Calculated properties

## Ni5O12As2 in #12
DFT-r2SCAN results
spin polarization ratio at the Fermi level: -95 %